{"formula": "Ni3Si", "sg": "Pm-3m", "case": "-2% biaxial strain in the (110) plane", "xc": "GFN1-xTB (tight binding)", "volume [Å^3/atom]": 12.5}
{"formula": "Al3CoTi4", "sg": "Cm", "case": "-1% biaxial strain in the (001) plane", "xc": "GGA-PBEsol", "volume [Å^3/atom]": 14.9}
{"formula": "LaBaNO", "sg": "R3m", "xc": "r²SCAN", "volume [Å^3/atom]": 19.9}
{"formula": "Ru2BaGe2", "sg": "Fddd", "case": "+1.5% biaxial strain in the (010) plane", "xc": "GGA-PBEsol", "volume [Å^3/atom]": 21.4}